crystal & case & theory & remark & isotropic part of the ¹⁷O hyperfine tensor [MHz] & anisotropic part b of the ¹⁷O hyperfine interaction (A∥ = a_iso + 2b) [MHz] & e²qQ/h for ¹⁷O [MHz] & quadrupole asymmetry parameter & Voronoi spin population of the atom [electrons] & l = 0 projected spin population in the atom's PAW sphere [electrons] \\
\hline
monoclinic hafnium(IV) oxide & Si_Hf-Sc_Hf associate, charge -2, spin 1/2, about C1 symmetry, nucleus: O with 1 Si at 1.68 Å, 1 Hf at 2.09 Å and 1 Sc at 2.15 Å, 1.68 Å from the atom with the most spin & HSE06 & - & -33.2 & -8.59 & -2.54 & 0.80 & 0.050 & 0.004 \\
sapphire (aluminum(III) oxide) & Ca_Al-C_O associate, charge 0, spin 1/2, about C1 symmetry, nucleus: O with 3 Al at 1.82 to 2.07 Å, 2.38 Å from the atom with the most spin & HSE06 & this charge is never the stable one & -77.9 & -19.1 & 2.48 & 0.65 & 0.115 & 0.010 \\